Simulation summary

Formula, Symmetry, System, Functional, Na migration energy E_m (vacancy mechanism) [eV]
Na5La3O7, I-4m2, "ion: Na, by: vacancy, directions: 1", "r2SCAN+rVV10 (on a learned potential's structures, which DFT didn't relax again where its forces were small, with any size correction from that potential's own relaxations)", 0.67
monoclinic Na2CdO2, C2/c, "ion: Na, by: vacancy, directions: 1", "r2SCAN (on a learned potential's structures, which DFT didn't relax again where its forces were small, with any size correction from that potential's own relaxations)", 0.27